Formula  Space group  Theory  Remark  Hf₂NiP–Hf₂NiAs mixing energy (P21/m endmembers as reference) [meV per atom]
Hf4Ni2AsP  P-1  optB88-vdW  doubtful: it includes the strain energy of another functional's geometry  3.156
monoclinic Hf₈Ni₄As₃P  Cm, no. 8  OFR2  doubtful: it includes the strain energy of another functional's geometry  2.060